Calculated properties

compound	symmetry	case	functional	formation energy per atom [eV atom⁻¹]
orthorhombic CsSb₂Cl₇	No. 62	-	r²SCAN	-1.30
tetragonal WMo₂O₇	No. 127	-	r²SCAN+rVV10	-2.03
tetragonal Mn₃As	No. 129	-	r²SCAN+rVV10	-0.28
orthorhombic LiLaHf₂N₄	No. 71	spin polarization neglected	r²SCAN	-1.59